Computed values

- Sr2GeP4 (space group Fdd2, no. 43): r²SCAN volume 24.8 Å³ per atom